compound, space group, case, method, remark, result
monoclinic ZrO2, P21/c, "Al on Zr's site next to Ga on Zr's site, charge -1, spin 1/2, about C1 symmetry, nucleus: Al with 6 O at 1.88 to 2.04 Å, part of the defect, 1.94 Å from the atom with the most spin", PBEsol on HSE06 geometries, this charge is never the stable one, aluminum-27 nuclear quadrupole coupling eQV_zz/h 3.61 MHz; atomic spin population (Voronoi partitioning) -0.007 electrons
Rh, Fm-3m, "cleavage through a sheet of interstitial O in the (111) plane, 4.0 O per nm² or 1 per 4 primitive cells of the plane, neutral cell, cut between atomic planes 2.19 Å apart, with O in the crystal before cleaving", DFT-r2SCAN, r2SCAN probably overstates the clean faces' magnetism, Bader charge on O -0.87 e; minimum O-Rh distance 1.893 Å; elongation along the sheet normal 0.37 Å
amorphous InGaZnO_x (In/Ga/Zn molar ratio 1/4/1), -, "O atom (bonded to 3 Ga; 2.74 Å from the defect) at an O vacancy holding one H (charge -1; as H on metal; the missing O was bonded to 2 Ga and 1 Zn; nearest metals Zn at 1.6 Å, Ga at 1.7 Å, Ga at 1.9 Å, Ga at 3.2 Å and Ga at 3.2 Å)", HSE06 on r²SCAN geometries, "such values missed their lab check; a learned potential made the glass; metals trap two of the electrons, and in HSE06 such forms are almost never as stable as charge +1", ¹⁷O quadrupolar coupling constant C_Q 6.27 MHz
C-type yttria, -, "zirconium–vacancy defect pair (Zr_Y–V_O), charge 0, spin 1/2, on the Y site with 6 O at a mean 2.28 Å, about C1 symmetry, nucleus: O with 4 Y at 2.26 to 2.31 Å, 5.73 Å from the atom with the most spin", PBEsol on HSE06 geometries, -, ¹⁷O isotropic hyperfine coupling constant -7.43 MHz; anisotropic ¹⁷O hyperfine coupling constant b (A∥ = a + 2b) -1.35 MHz; ¹⁷O CQ -0.73 MHz; atomic spin population (Voronoi partitioning) 0.028 electrons
Ni_2 cluster on β-Si₃N₄(101̄0) with 4.5 NH₂ and 4.5 NH groups per nm², -, unreacted adsorbed state, r²SCAN+rVV10, this method missed its lab check; may include a change of the surface itself; an atom lies within the surface; a lower flat form between the capping groups may have been missed; rests on an intact structure that is metastable against reacting with the surface, "heaped or upright form energy, taken relative to the flat-lying form -0.14 eV"
product complex for the gas-phase ligand-exchange reaction Hf(CH₃O)₄ + GeH₄ → HfH(CH₃O)₃ + GeH₃OCH₃, -, spin multiplicity 1, ωB97M-V//ωB97X-D3(BJ), not checked against measurements, H − H(separated reactants) at 298 K 75.1 kJ mol⁻¹
AlN (aluminum nitride), -, "yttrium–vacancy defect pair (Y_Al–V_Al), charge 0, spin 3/2, about Cs symmetry, nucleus: Al with 4 N at 1.82 to 1.89 Å, 3.19 Å from the atom with the most spin, mean of 2 alike", PBEsol on HSE06 geometries, the isotropic part lacks core polarization, isotropic ²⁷Al HFCC -6.75 MHz; axial part b of the aluminum-27 hyperfine interaction (A∥ = A_iso + 2b) 0.35 MHz
"bare tetragonal SrTiO3(001), SrO-ended", -, "ordered monolayer of the amine C10H6F17N (R-NH2 → RNH2*, R = 1H,1H,2H,2H-perfluorodecyl), surface density 2.2 molecules per nm², 2 in each cell", BEEF-vdW on rev-vdW-DF2 geometries, this kind of calculation missed its lab check; such changes were mostly too negative, "work function shift relative to the uncoated surface, from the vacuum potential step in the absence of band bending -0.26 eV"
amorphous InGaZnO_x (In/Ga/Zn molar ratio 2/1/3), -, "O atom (bonded to 1 In and 2 Ga at 1.81 to 2.16 Å), no defects, quench #4", r²SCAN with semicore states, such values missed their lab check; a learned potential made the glass, ¹⁷O quadrupolar coupling constant C_Q 4.53 MHz
low quartz (silica), -, "sulfur–zirconium defect pair (S_O–Zr_Si), charge +1, spin 1/2, about C1 symmetry, nucleus: Zr with 5 O at 1.90 to 2.57 Å and 1 S at 2.75 Å, part of the defect, 2.75 Å from the atom with the most spin", DFT-HSE06, the isotropic part is numerically unsure by about 3 MHz; the isotropic part lacks core polarization, smallest-magnitude principal value of the ⁹¹Zr hyperfine tensor 10.8 MHz; ⁹¹Zr hyperfine interaction tensor eigenvalue of second-largest magnitude 11.0 MHz; zirconium-91 principal hyperfine coupling (largest in magnitude) 11.9 MHz
Au on Si's site with added H near the interface of SiO2 on Si0.75Ge0.25(001) strained to Si, -, 3.6 Å into the Si0.75Ge0.25 from interface 1, HISS, one site in one model; not checked against measurements, "Et − Ev (0/-1), Si₀.₇₅Ge₀.₂₅ 0.48 eV; Et − Ev (-1/-2), Si₀.₇₅Ge₀.₂₅ 1.08 eV"
CaF2, Fm-3m, "Cu migration by the interstitial mechanism, path: the lowest for long-range travel, charge +2", DFT-HSE06, a rival form or path lies close; the supercell may bias an open shell's anisotropy; not checked against measurements, "biaxial strain sensitivity of the activation energy for migration, (001) plane, tension positive, signed minimum over orientations -132 meV/%; maximum ∂Em/∂ε_biax over orientations, (001) plane, tensile strain positive -26 meV/%; min. dE_m/dε over orientations (uniaxial stress ∥ [110], tensile ε > 0) -60 meV/%; maximum strain derivative of the migration barrier over orientations, uniaxial stress along [110] (tensile strain positive) 30 meV/%"